First-principles data

Compound	Symmetry	System	Theory	Remark	Result
Ta5W	Cmmm	(100) facet, film thickness 13.8 Å	HSE06	doubtful: it includes the strain energy of another functional's geometry	surface energy 2.82 J/m²
Y3Zn2Ga	P-3m1	(10-10) facet, film thickness 8.6 Å	PBEsol	-	density of states within about 0.2 eV of the Fermi level 1.076 states/eV per atom
Sc2Ge	P4/nmm	Sn substituting for Ge, substituted fraction x = 1/8	SOGGA	-	density of states within about 0.4 eV of the Fermi level 0.921 states/eV per atom
Zr3Ge	I-4	Nb substituting for Zr (13-fold site), 4.17% Nb doping	r²SCAN	-	density of states within about 0.4 eV of the Fermi level 0.891 states/eV per atom
HfAu4Hg	C2/m	-	HISS	-	calculated band gap 0.00 eV
Ba3LaAg4	P4/mmm	(110) facet, film thickness 11.1 Å	r²SCAN	-	mean distance to the nearest neighbour 3.238 Å; distance between the film's outermost nuclei 9.090 Å; shortest distance between two atoms 3.043 Å
SrHfB2C2	P-3m1	-	PBEsol	-	density of states within about 0.4 eV of the Fermi level 0.178 states/eV per atom
Zr3O	R-3c	(10-10) surface, 4.8 Å film	r²SCAN	-	density of states within about 0.2 eV of the Fermi level 0.815 states/eV per atom